Compound; Symmetry; Functional; Result
ScHfGa3; Cmcm; DFT-r2SCAN; "elastic constant (C11) 118 GPa; elastic constant (C12) 67.4 GPa; elastic constant (C13) 95.2 GPa; elastic constant (C22) 224 GPa; elastic constant (C23) 54.8 GPa; elastic constant (C33) 197 GPa"
PdPt10In6; C2/m; DFT-r2SCAN; "mean Bader charge (Pd) -0.32 e; mean Bader charge (Pt) -0.56 e; mean Bader charge (In) 0.98 e"